The (10-14) surface of Zr4V2W3Re3 (R-3m) was studied in DFT (r2SCAN), where its surface formation energy equals 3.06 J/m^2.
orthorhombic Al1 Gd3 O6 (Cmc2_1) was studied in DFT (r2SCAN), where its enthalpy of formation equals -3.64 eV per atom.